GGA-PBEsol run on InGa5P4As2 (C222), neutral gallium self-interstitial, 24-atom host supercell finished: calculated energy gap between occupied and unoccupied states = 0.000 eV
GGA-PBEsol run on Sn2Si5CGe6 (P1), neutral Si vacancy (site 5 of 5), 28-atom cell finished: calculated energy gap between occupied and unoccupied states = 0.000 eV
BEEF-vdW run on MoPt7N16 (P1), short dopant–dopant distance finished: calculated energy gap between occupied and unoccupied states = 0.000 eV
GGA-PBEsol run on In2GaN3 (P31m) finished: calculated energy gap between occupied and unoccupied states = 0.147 eV
HSE06 hybrid DFT run on Sn2GeS2Se4, Bi substituting for Sn in a sheet, 16.7% Bi (remark: doubtful: a missing or small moment may come from starting with too little spin, or none) finished: calculated energy gap between occupied and unoccupied states = 0.000 eV
DFT-LDA run on Cd3Hg4ZnTe8 (Pm) finished: calculated energy gap between occupied and unoccupied states = 0.000 eV
HSE06 hybrid DFT run on Ge8SSe6Te (P1), neutral Li interstitial, 32-atom cell finished: calculated energy gap between occupied and unoccupied states = 0.000 eV
DFT-LDA run on In2AlP3 (Pm), neutral P-on-Al antisite (site 2 of 2), 24-atom cell finished: calculated energy gap between occupied and unoccupied states = 0.000 eV
r²SCANh run on MnO2 (Fd-3m), neutral missing oxygen atom, 24-atom host supercell (remark: not the ground state) finished: calculated energy gap between occupied and unoccupied states = 0.972 eV, total spin magnetic moment of the cell = 24 Bohr magnetons, maximum atom-resolved spin moment = 2.775 Bohr magnetons
r²SCANh run on Ba2TbSbO6 (Fm-3m) finished: calculated energy gap between occupied and unoccupied states = 3.523 eV, maximum atom-resolved spin moment = 5.891 Bohr magnetons
DD-r²SCANH run on CuAlCl4 (I-4), zinc at the copper position, 20% Zn-doped finished: calculated energy gap between occupied and unoccupied states = 3.378 eV, total spin magnetic moment of the cell = 1 Bohr magnetons, maximum atom-resolved spin moment = 0.493 Bohr magnetons
DD-r²SCANH run on O1-NiO2 (P-3m1), Cu substituting for Ni, 1 in 9 finished: calculated energy gap between occupied and unoccupied states = 0.000 eV, total spin magnetic moment of the cell = 1 Bohr magnetons, maximum atom-resolved spin moment = 0.675 Bohr magnetons
optB88-vdW run on CaCoS2O8 (C2/m), neutral O vacancy (site 2 of 3), 36-atom cell finished: calculated energy gap between occupied and unoccupied states = 0.372 eV
DD-RSH-CAM run on InAl4N5 (Imm2), neutral missing aluminum atom (site 1 of 2), 50-atom host supercell finished: calculated energy gap between occupied and unoccupied states = 1.852 eV, total spin magnetic moment of the cell = 3 Bohr magnetons, maximum atom-resolved spin moment = 0.598 Bohr magnetons
rev-vdW-DF2 run on CdSnSe2 (P-1), neutral antisite cadmium on the tin sublattice (site 2 of 2), 24-atom host supercell finished: calculated energy gap between occupied and unoccupied states = 0.000 eV
GGA-PBEsol run on In5NP2As2 (Cm), neutral In interstitial, 30-atom cell finished: calculated energy gap between occupied and unoccupied states = 0.000 eV